Calculated properties

r²SCAN predicts that PSeSi2Ti2 in No. 11 has a volume of 15.5 Å³/atom.
PBEsol gives CsLi2O4SiTl in No. 46 a net moment of 0.00 μB/atom.
r²SCAN gives the P4SiSnZn2 (102) surface in No. 82 a surface energy of 0.92 J/m2.
r²SCAN predicts that the double perovskite NbO6Sr2Y (112) surface has a surface energy of 1.18 J/m2.